CuMg14AlO16 (Pmmm, No. 47); DFT (r2SCAN); average net Bader charge per Cu atom: 0.62 e; average net Bader charge per Mg atom: 1.74 e; average net Bader charge per Al atom: 2.57 e; average net Bader charge per O atom: -1.73 e
Zr5P2Te4 (R-3m, No. 166); r2SCAN+rVV10; average net Bader charge per Zr atom: 1.58 e; average net Bader charge per P atom: -1.89 e; average net Bader charge per Te atom: -1.03 e
CsPbPSe4 (P21/m); r2SCAN+rVV10; average net Bader charge per Cs atom: 0.81 e; average net Bader charge per Pb atom: 1.04 e; average net Bader charge per P atom: 0.55 e; average net Bader charge per Se atom: -0.60 e
CaAg2SbS4 (I-4m2, No. 119); DFT (r2SCAN); average net Bader charge per Ag atom: 0.51 e; average net Bader charge per Ca atom: 1.51 e; average net Bader charge per Sb atom: 1.33 e; average net Bader charge per S atom: -0.96 e